Calculated properties

With r²SCAN, we obtain for planar-constrained hexagonal h-GaN with 16.7% of the cations replaced by Ca and 16.7% by Si (wz (0001) in-plane lattice, ε∥ = -2%, 1 SQS, Ga32Ca8Si8N48) (remark: not checked against measurements) an energy relative to the wurtzite film of 517.9 meV per formula unit.

Calculations on a cluster of 2 Co atoms on the bare AlN(10-10) surface (most stable cluster geometry obtained, surface reaction not included) with HSE06+D3(BJ)//r²SCAN+rVV10 (remark: the same calculation in r2SCAN+rVV10 missed its lab check) yield a binding energy per atom against isolated adatoms (positive if bound) of 0.38 eV, an energy to detach one atom as an isolated adatom of 0.77 eV and a binding energy per atom against free atoms (positive if bound) of 2.73 eV.

Calculations on Ga on In's site next to interstitial O in bixbyite In2O3 (Ia-3) (charge +1, spin 1/2, on the In site with 6 O at a mean 2.19 Å, about C1 symmetry, nucleus: Ga with 6 O at 1.90 to 2.21 Å, part of the defect, 2.01 Å from the atom with the most spin) with HSE06 (remark: the isotropic part lacks core polarization) yield a principal ⁶⁹Ga hyperfine value (smallest in size) of -31.9 MHz, a principal ⁶⁹Ga hyperfine value (middle in size) of -32.6 MHz and a principal ⁶⁹Ga hyperfine value (largest in size) of -34.3 MHz.

Calculations on one impact of a neutral 25 eV Xe atom on F/Si(100)-(2×1) (two F per dimer, one on each atom) (θi = 0°, b = 1.31 Å from Si at −2.5 Å and 0.63 Å from Si at −3.9 Å relative to the top, T_slab = 0 K, depth positive below the host's top atom and negative above) with r²SCAN molecular dynamics (remark: one trajectory, not a mean) yield a distance from the projectile to its nearest atom (at 1.3 fs) of 3.63 Å, a distance from the projectile to its nearest atom (at 11.6 fs) of 3.14 Å, a distance from the projectile to its nearest atom (at 22.3 fs) of 2.71 Å, a distance from the projectile to its nearest atom (at 33.2 fs) of 2.42 Å, a distance from the projectile to its nearest atom (at 44.5 fs) of 2.43 Å and a distance from the projectile to its nearest atom (at 55.9 fs) of 2.72 Å.

With HSE06, we obtain for a substitutional Pd dopant in cubic diamond (carbon) (charge +1, spin 1/2, about C3v symmetry, nucleus: C with 3 C at 1.48 to 1.51 Å and 1 Pd at 1.85 Å, 3.11 Å from the atom with the most spin, mean of 3 alike) an isotropic ¹³C hyperfine coupling a of 2.87 MHz, an axial ¹³C hyperfine coupling b (A∥ = a + 2b) of 3.59 MHz, a net spin on the atom (in its Voronoi cell) of 0.029 electrons, a net s spin on the atom (in its PAW sphere) of 0.001 electrons and a net p spin on the atom (in its PAW sphere) of 0.014 electrons.

Calculations on an O atom (bonded to 3 In; to 3 In and 1 Zn without the defect; 2.84 Å from the defect) at an O vacancy (charge +2; the missing O was bonded to 2 In and 2 Zn; nearest metals In at 2.1 Å, In at 2.2 Å, Zn at 2.4 Å, Zn at 2.7 Å and Zn at 3.3 Å) in amorphous In-Zn mixed oxide with a molar In-to-Zn ratio of 1:1 with r²SCAN (remark: such values missed their lab check; a learned potential made the glass; the sign means little, as η is near 1) yield a quadrupole coupling C_Q of ¹⁷O of 2.38 MHz and a field-gradient asymmetry η of 0.93.

Calculations on a substitutional Y impurity at the Zr site adjacent to a substitutional Sc impurity at the Zr site in monoclinic zirconium(IV) oxide (charge -1, spin 1/2, about C1 symmetry, nucleus: Sc with 7 O at 2.08 to 2.28 Å, part of the defect, 2.15 Å from the atom with the most spin) with r²SCAN on HSE06 geometries (remark: transition-metal guests' couplings missed their lab check; this charge is never the stable one) yield an isotropic ⁴⁵Sc hyperfine coupling a of -15.7 MHz and an axial ⁴⁵Sc hyperfine coupling b (A∥ = a + 2b) of 0.30 MHz.

With r²SCAN, we obtain for an O atom (of a hydroxyl; neighbours Zn at 2.01 Å (which has 4 O), Zn at 2.08 Å (4 O), Zn at 2.14 Å (5 O); H at 0.974 Å; 0.97 Å from the defect) at interstitial H (charge +1; as a hydroxyl; nearest metals Zn at 2.5 Å, Zn at 2.5 Å, Zn at 2.5 Å, Zn at 2.6 Å and Zn at 2.8 Å) in a-In–Ga–Zn–O with cation ratio In:Ga:Zn = 5:1:6 (remark: not checked against measurements; a learned potential made the glass; includes a lasting rearrangement of the glass; without the cell's charged background, about 0.2 eV higher per unit of positive charge; with the core hole its sign may differ) an initial-state O 1s binding-energy shift (relative to its element's mean in the defect-free film) of 1.05 eV and an initial-state O 1s binding-energy shift (relative to the same atom without the defect) of 1.18 eV.

With r²SCAN+rVV10, we obtain for the band of the O-H stretch of weakly hydrogen-bonded OH bonded to Si (the higher in wavenumber of 2 such; one mode per cell) at the reacting site after the step O-MoOCl3* + NH3 → O-MoOCl2(NH2)* + HCl (earlier: MoOCl4 binds at O-H and loses Cl as HCl) on SiO2(101) (α-cristobalite, 4.9 single silanols/nm²) (supercell cross-section 1.6 nm²) (remark: such values missed their lab check in r2SCAN+rVV10; the product may have lower forms) a harmonic wavenumber of 3784 cm-1 and a harmonic wavenumber with D in place of H of 2756 cm-1.

Calculations on the recoil ejection of TiF4 from the surface of F-modified TiN(100) (N → 3 F, 2.8 per nm²), initially bare (9.062 eV recoil along the outward surface normal applied to TiF4 as a unit, bridging ligands included, 1 Ti-N and 4 F-Ti surface bonds, Ti 0.20 Å beneath the topmost atom, 0.71 nm² supercell, T = 0 K, single MD trajectory) with r²SCAN molecular dynamics yield a magnetic moment within the TiF4's atomic spheres (at 15.37 fs) of 0.70 μB, a magnetic moment within the TiF4's atomic spheres (at 32.11 fs) of 0.46 μB, a magnetic moment within the TiF4's atomic spheres (at 51.76 fs) of 0.32 μB, a magnetic moment within the TiF4's atomic spheres (at 74.22 fs) of 0.55 μB, a magnetic moment within the TiF4's atomic spheres (at 96.67 fs) of 0.44 μB and a magnetic moment within the TiF4's atomic spheres (at 120.72 fs) of 0.40 μB.

Calculations on the reaction SiCl* → Cl* + Si* on Si-terminated NbSi2(10-12) precovered with 3.9 N per nm² (1.53 nm² cell) with rev-vdW-DF2 (remark: this method missed its lab check on clean surfaces' barriers; the layer has a lower arrangement that the search missed; the surface itself rearranges; the search may have missed a lower arrangement of the layer) yield an energy of the transition state less that on the clean surface, both relative to the gas of -0.05 eV.

Calculations on an O atom (bonded to 2 In, 1 Ga and 1 Zn; 2.91 Å from the defect) at interstitial H (charge -1; as a hydroxyl; nearest metals In at 2.6 Å, In at 2.7 Å, In at 2.7 Å, In at 2.7 Å and In at 2.7 Å) in a-In–Ga–Zn–O with cation ratio In:Ga:Zn = 4:1:1 with r²SCAN (remark: not checked against measurements; a learned potential made the glass; the structure isn't a minimum in HSE06; it may ionize in a larger cell; metals trap two of the electrons, and in HSE06 such forms are almost never as stable as charge +1; without the cell's charged background, about 0.2 eV higher per unit of positive charge; with the core hole its sign may differ) yield an initial-state O 1s binding-energy shift (relative to its element's mean in the defect-free film) of 0.09 eV and an initial-state O 1s binding-energy shift (relative to the same atom without the defect) of 0.17 eV.

Calculations on Y on Zr's site next to interstitial H in HfZrO4 (Pc) (net spin 0 μB at charge 0 and 1 μB at charge -1) with HSE06 (remark: one charge is never the lowest (negative U); from an extrapolated curve; such values missed their lab check) yield a relaxation energy (charge -1, from the geometry of charge 0) of 0.89 eV and a Huang Rhys factor (charge -1, from the geometry of charge 0) of 18.

Calculations on Si_Al point defect close to the interface of amorphous Al2O3 on amorphous InGa3Zn2O8 (a-Al2O3 side, 5.0 Å from interface 2, site with 5 O nearest neighbors) with HSE06 (remark: one site in one model) yield a net spin moment (charge state +1) of 0.00 μB, a length of the Si atom's shortest bond, to O (charge state +1) of 1.654 Å and an intrinsic atomic orbital (IAO) charge of the Si atom (charge state +1) of 1.78 e.

Calculations on Co(Me-amd)2/HCOOH thermal ALD of Co on Co(0001) (doses: 10 Pa for 2 s then 100 Pa for 10 s, with 5 s purges, Me-amd: N,N'-dimethylacetamidinate) with a mean-field microkinetic model on RPBE//rev-vdW-DF2 (worse than guessing on published processes) (remark: this model missed its lab check; the model has no sink for the precursor's carbon, so any that stays limits growth; saturation is unsure, as dense layers rebuild the surface; no growth of Co; that may be false, as this functional puts deposition too far uphill) yield a net Co growth per cycle (100 °C) of 0.00 atoms/nm², a net Co growth per cycle (200 °C) of 0.00 atoms/nm², a net Co growth per cycle (300 °C) of 0.00 atoms/nm² and a net Co growth per cycle (400 °C) of 0.00 atoms/nm².

Calculations on a substitutional Bi impurity at the Y site in cubic yttrium sesquioxide (Ia-3, no. 206) (charge -1, spin 1/2, on the Y site with 6 O at a mean 2.28 Å, about C3 symmetry, nucleus: Y with 6 O at 2.24 to 2.34 Å, 3.74 Å from the atom with the most spin, mean of 3 alike) with DD-PBE0 on HSE06 geometries (remark: this charge is never the stable one) yield a net spin on the atom (in its Voronoi cell) of 0.028 electrons.

With r²SCAN+rVV10, we obtain for an Au monomer on Al(110) a distance to the nearest Al atom (at the easiest hop's saddle) of 2.47 Å, a height above the clean surface's outermost atom (at the easiest hop's saddle) of 0.94 Å, a Bader charge (at the easiest hop's saddle) of -1.84 e and a magnitude of its Hirshfeld spin moment (at the easiest hop's saddle) of 0.00 μB.

Calculations on interstitial C next to interstitial O in 4H-SiC (P63mc) (net spin 0 μB at charge 0 and 1 μB at charge -1, in a metastable form at charge 0) with HSE06 + one-dimensional multiphonon theory (remark: such values missed their lab check badly, and real capture can be far faster) yield a direct multiphonon capture cross-section at 300 K (electron capture at charge 0) of 1.5e-17 cm², a direct multiphonon capture cross-section at 150 K (electron capture at charge 0) of 1.6e-17 cm², a direct multiphonon capture cross-section at 450 K (electron capture at charge 0) of 1.9e-17 cm², a direct multiphonon capture coefficient at 300 K (electron capture at charge 0) of 2.9e-10 cm³/s and an activation energy of the capture cross-section near 300 K (electron capture at charge 0) of 0.01 eV.

With r²SCAN molecular dynamics, we obtain for a primary N recoil in boron nitride (h-BN structure, bonded to 3 B, 192-atom cell, 0 K, r2SCAN+rVV10 lattice parameters, PKA direction [1 -0.55 -0.45 -0.43] in four-index notation, 45° off-bond, 0.6 Å impact parameter on the N atom 5.0 Å ahead, individual trajectory, recoil energy 24.8 eV) a time of the highest potential energy of 53.3 fs, a distance of the struck atom from its site (at the highest potential energy) of 2.69 Å, a closest B-B approach in the cell of 2.02 Å, a closest B-N approach in the cell of 1.15 Å and a closest N-N approach in the cell of 1.39 Å.

Calculations on Y at the Σ3 (111)[1-10] symmetric tilt grain boundary of bcc Mo (solute concentration at the boundary of 1 atom/0.69 nm²) with PBEsol (remark: the same calculation in r2SCAN missed its lab check) yield a segregation energy from a substitutional site in bulk Mo (negative if bound) (most stable site) of -1.17 eV.

With r²SCAN, we obtain for an O atom (bonded to 4 Zn; 3.23 Å from the defect) at interstitial H (charge +1; as a hydroxyl; nearest metals Zn at 2.2 Å, Zn at 2.3 Å, Zn at 2.5 Å, Zn at 2.8 Å and Zn at 2.9 Å) in amorphous In-Zn mixed oxide with a molar In-to-Zn ratio of 1:5 (remark: not checked against measurements; a learned potential made the glass; without the cell's charged background, about 0.2 eV higher per unit of positive charge; with the core hole its sign may differ) an initial-state O 1s binding-energy shift (relative to its element's mean in the defect-free film) of 0.07 eV and an initial-state O 1s binding-energy shift (relative to the same atom without the defect) of 0.05 eV.

Calculations on an O atom (bonded to 3 In and 1 Ga; 3.05 Å from the defect) at an O vacancy with one H 2.7 Å away (charge -1; as H on metal; the missing O was bonded to 1 In and 3 Zn; the metals nearest to the vacant site are In at 1.4 Å, Zn at 2.2 Å, Zn at 2.4 Å, Zn at 3.0 Å and In at 3.2 Å) in amorphous InGaZnO4 (a-InGaZnO4) with HSE06 on r²SCAN geometries (remark: such values missed their lab check; a learned potential made the glass; metals trap two of the electrons, and in HSE06 such forms are almost never as stable as charge +1; includes a lasting rearrangement of the glass) yield a quadrupole coupling C_Q of ¹⁷O of -2.73 MHz.

Calculations on the reaction Sn(CH3)4(g) + SiH3N(CH3)2(g) → Sn(N(CH3)2)(CH3)3(g) + SiH3CH3(g) (ligand exchange) with ωB97X-D3(BJ) yield a reaction entropy at 298 K and 1 bar of -1.1 J/(mol K) and a zero-point contribution to the reaction enthalpy of -1.8 kJ/mol.

Calculations on Os on Hf's site in monoclinic HfO2 (P21/c) (charge +2, spin 1, about C1 symmetry, nucleus: O with 1 Os at 1.93 Å and 2 Hf at 2.17 to 2.19 Å, 1.93 Å from the atom with the most spin) with r²SCAN on HSE06 geometries (remark: in a test radical the isotropic part was over 25% off the all-electron value) yield an isotropic ¹⁷O hyperfine coupling a of -11.7 MHz and an axial ¹⁷O hyperfine coupling b (A∥ = a + 2b) of -10.3 MHz.

Calculations on the titanium adatom on the silicon-terminated (021) face of C49-phase TiSi2 (surface atoms displaced to the lowest-energy structure found in the as-cut cell) with PBEsol (remark: the same calculation in r2SCAN missed its lab check on pure metals' adatoms; a lower path may exist; uses lower magnetic states in which it wasn't relaxed) yield a migration barrier (across [100]) of 1.21 eV and an activation energy of diffusion, formation plus migration (across [100], stoichiometric crystal at 300 °C) of 2.71 eV.

With harmonic transition-state theory on r²SCAN+rVV10//rev-vdW-DF2, we obtain for Al(CH3)2Cl* dissociation into Al(CH3)2* and Cl* on Al-terminated RuAl(100) with 16.7 preadsorbed O atoms per nm² (cell cross-section 1.07 nm^2) (remark: the same calculation in rev-vdW-DF2 missed its lab check on clean surfaces' barriers; the surface itself rearranges; the layer rearranges into a lower form than its reference; it may split as it lands; the layer has a lower arrangement that the search missed; counts from the reactant's rearranged layer; may be too fast, as any rise to the separated fragments isn't counted) a log10 of the forward rate constant in s⁻¹ (200 °C) of 9.8, a log10 of the forward rate constant in s⁻¹ (300 °C) of 10.3 and a log10 of the forward rate constant in s⁻¹ (400 °C) of 10.7.

Calculations on Sn at the Ir/SiO2 coincidence phase boundary, (111) plane of Ir against the O-terminated (0001) plane of α-quartz SiO2 (areal solute density 1/0.83 nm⁻², commensurate 13:4 surface cells, θ = 13.9°, ε(SiO2) = -0.4%, -0.4%) with PBEsol (remark: not checked against measurements; an idealized interface, with no sites tried inside the SiO2; the partner has distorted) yield a segregation energy from a substitutional site in bulk Ir (negative if bound) (most stable site) of -1.99 eV.

Calculations on Cr on Ga's site in wurtzite GaN (P63mc) (neutral, 3 unpaired electrons, 1e20 defects/cm³) with HSE06 (partly with r²SCAN force constants) + T-matrix and Boltzmann transport (remark: the same calculation in r2SCAN missed its lab check; leaves out scattering by the defect's spin or reorientation; from a small supercell, whose images affect the defect strongly; the force constants are rough) yield a mean phonon-defect scattering rate (1 THz) of 0.30 ns⁻¹, a mean phonon-defect scattering rate (1.5 THz) of 1.7 ns⁻¹, a mean phonon-defect scattering rate (2 THz) of 6.3 ns⁻¹, a mean phonon-defect scattering rate (3 THz) of 41 ns⁻¹, a mean phonon-defect scattering rate (4 THz) of 48 ns⁻¹ and a mean phonon-defect scattering rate (6 THz) of 16 ns⁻¹.

With r²SCAN, we obtain for an O atom (neighbours Ga at 1.97 Å (which has 4 O), Zn at 2.00 Å (5 O), Ga at 2.04 Å (5 O), In at 2.16 Å (6 O); H at 2.25 Å; 2.25 Å from the defect) at interstitial H (charge -1; as H on metal; nearest metals Ga at 1.6 Å, Ga at 1.8 Å, Zn at 2.8 Å, Ga at 3.1 Å and In at 3.2 Å) in amorphous In-Ga-Zn oxide (In:Ga:Zn = 1:4:1) (remark: not checked against measurements; a learned potential made the glass; usually not the lowest form at this charge; without the cell's charged background, about 0.2 eV higher per unit of positive charge; with the core hole its sign may differ) an initial-state O 1s binding-energy shift (relative to its element's mean in the defect-free film) of -0.24 eV and an initial-state O 1s binding-energy shift (relative to the same atom without the defect) of -0.71 eV.

Calculations on 4H-SiC (space group P6₃mc) with 1.56% of the Si atoms replaced by Zn (7.6×10²⁰ cm⁻³) (periodic neutral impurity centers of 3m symmetry, hexagonal site with a first shell of 4 C, pristine r2SCAN lattice vectors, non-SOC calculation) with r²SCAN (remark: not checked against measurements; another form is close in energy, and other methods may prefer it) yield a magnetic moment per dopant of 1.99 μB, a magnetic moment on Zn of 0.17 μB and a magnetic moment on Zn's neighbors of 0.62 μB.

With r²SCAN, we obtain for an In atom (with a share of the trapped electrons; neighbours O at 2.09, 2.18, 2.38 and 2.40 Å; nearest metal Zn at 2.88 Å; 1.54 Å from the defect) at an O vacancy (charge 0; the missing O was bonded to 1 In, 1 Ga and 2 Zn; nearest metals In at 1.5 Å, Zn at 1.8 Å, Ga at 2.0 Å, Zn at 2.5 Å and Ga at 3.6 Å) in a-In–Ga–Zn–O with cation ratio In:Ga:Zn = 1:3:2 (remark: not checked against measurements; a learned potential made the glass; with the core hole its sign may differ) an initial-state In 1s binding-energy shift (relative to its element's mean in the defect-free film) of -0.08 eV and an initial-state In 1s binding-energy shift (relative to the same atom without the defect) of 0.34 eV.

With HISS, we obtain for N_O point defect close to the interface of amorphous HfO2 on amorphous In3GaZn2O8 (0.5 Å deep in the a-In3GaZn2O8 layer measured from interface 1, bonded to 1 Ga, 1 Hf and 1 Zn) (remark: one site in one model; includes a wider rearrangement of the stack; not converged with the cell's size; the same calculation in HSE06 missed its lab check) a transition level above valence band of amorphous In3GaZn2O8 (+5/0) of 2.01 eV.